KNbSe3 (space group R3m) | DFT (PBEsol) | cell volume per atom: 26 Å³/atom
Sr2TiTaO6 (space group P4/mmm) | vdW-DF-cx | cell volume per atom: 13 Å³/atom
RuNiSi4 (space group R-3m) | DFT (PBEsol) | cell volume per atom: 14 Å³/atom
Sr4Sn3 (space group I-43d) | PET-OMat-S (machine-learned potential) | cell volume per atom: 37 Å³/atom